Within DFT (r2SCAN), neutral silicon on the carbon site in Si3CGe2 in P3m1 (supercell of 24 atoms) is found to have a D(E) averaged from about 0.4 eV below to about 0.4 eV above EF of 0.099 states/eV per atom. Within GFN1-xTB (tight binding), an antimony substitutional on tungsten in NbMoW2S8 in P-6m2 (1 out of 6) (remark: doubtful: it relaxed to a cell whose proportions differ from the given one's by over 8%) is found to have a D(E) averaged from about 0.4 eV below to about 0.4 eV above EF of 0.336 states/eV per atom. Within r2SCAN+SOC, a molybdenum substitutional on hafnium in D023 Al3Hf in I4/mmm (1 out of 10) is found to have a D(E) averaged from about 0.4 eV below to about 0.4 eV above EF of 0.291 states/eV per atom. La2Be3As2P2 in Amm2 was studied in DFT-PBE, where its D(E) averaged from about 0.4 eV below to about 0.4 eV above EF equals 0.214 states/eV per atom. Hf6O in P-31c was studied in DFT-PBEsol, where its D(E) averaged from about 0.4 eV below to about 0.4 eV above EF equals 0.601 states/eV per atom. Within DFT-PBEsol, Mo2WC3 in P-6m2 is found to have a D(E) averaged from about 0.4 eV below to about 0.4 eV above EF of 0.212 states/eV per atom. Neutral germanium on the carbon site (site 1 of 2) in Ge3C in P3m1 (supercell of 32 atoms) was studied in DFT-PBE, where its D(E) averaged from about 0.4 eV below to about 0.4 eV above EF equals 0.140 states/eV per atom. A neutral missing silicon atom in Ru2LaSi2 in I4/mmm (supercell of 25 atoms) was studied in DFT (r2SCAN), where its D(E) averaged from about 0.4 eV below to about 0.4 eV above EF equals 0.582 states/eV per atom. Within BLYP, neutral hafnium on the indium site in InHf2C MAX phase (supercell of 32 atoms) is found to have a D(E) averaged from about 0.4 eV below to about 0.4 eV above EF of 0.417 states/eV per atom. Within DFT (r2SCAN), rock-salt ZnTe in Fm-3m is found to have a D(E) averaged from about 0.4 eV below to about 0.4 eV above EF of 0.367 states/eV per atom. Within DFT-PBEsol, Ti2TaHfGe4Si4 in C222 is found to have a D(E) averaged from about 0.4 eV below to about 0.4 eV above EF of 0.282 states/eV per atom and an excess enthalpy over a mechanical mixture of F222 HfTiGe2Si2 and F222 TaTiGe2Si2 of -5.493 meV/atom. A zinc substitutional on platinum (10-fold site) in PtIrGeSi in Pm (doped with 25% zinc, biaxially strained by -1.5% in the ordered crystal's own (001) plane) was studied in DFT (LDA), where its D(E) averaged from about 0.4 eV below to about 0.4 eV above EF equals 0.286 states/eV per atom.